First-principles data

* Al-doped cubic ZnS (F-43m) with 3.12% of the Zn sites substituted (8.0×10²⁰ cm⁻³), non-SOC calculation, ordered array of neutral impurities, host at its undoped r2SCAN lattice constants: TASK on r2SCAN geometries (remark: the same calculation in HSE06 missed its lab check; the sampled k-points may miss some valleys) optical effective mass of the electrons 0.494 m_e, unscreened plasma energy 1.49 eV
* InGaZnO4:P (R3m, 11.1% substitution on the Zn site, [P] = 1.4×10²¹ cm⁻³), crystalline, Ga and Zn in distinct layers, ordered neutral dopants, lattice constants fixed at pristine r2SCAN values, dopant site symmetry m, SOC neglected: HSE06 on r2SCAN geometries (remark: this method missed its lab check; the host is distorted throughout the cell; another form is close in energy, and other methods may prefer it) optical effective mass of the electrons 0.487 m_e, unscreened plasma energy 1.97 eV
* Zn2SnO4 (P4122) with W on 6.25% of the Sn sites (7.7×10²⁰ cm⁻³), periodic array of neutral dopants, at the undoped r2SCAN lattice, no spin-orbit coupling: LAK on r2SCAN geometries (remark: the same calculation in HSE06 missed its lab check; the mass is rough, as the band is strongly mixed; dopant states pin the Fermi level, so the carrier count is an estimate) optical effective mass of the electrons 0.416 m_e, unscreened plasma energy 1.42 eV